compound & space group & expt. & theory & heat of formation [eV/atom] \\
\hline
AsRhSb & P2₁/c & - & DFT (r2SCAN) & -0.56 \\
Na2Te4O11 & Imm2 & - & DFT (r2SCAN) & -1.19 \\
germanium dioxide & P3̄m1 & GeO2 (hexagonal, P3121): formation enthalpy = -551 kJ/mol, or -1.904 eV/atom (298 K) & r2SCAN+rVV10 & -1.71 \\
Na4Ba3SrH12 & Pm & - & DFT (r2SCAN) & -0.47 \\